Simulation summary

## aqueous oxidation of the Si-As bond of SiH2(OH)-AsH2 (a cluster model of arsenic-doped silicon) by H2O2, reactants plus 3 explicit H2O, etchant conc. 1 M, multistep oxidative route
ωB97M-V/SMD//B3LYP-D4 results
remark: this method missed its lab check
electronic energy of the reactant complex relative to the separated reactants: -30.8 kJ/mol
electronic energy of the first transition state relative to the separated reactants (Si-O forms and H transfer): 22.1 kJ/mol
electronic energy of the intermediate relative to the separated reactants (adduct): 18.6 kJ/mol
electronic energy of the second transition state relative to the separated reactants (As-O forms, Si-As breaks, O-O breaks and 2 H transfers): 50.7 kJ/mol
electronic energy of the product complex relative to the separated reactants: -429.4 kJ/mol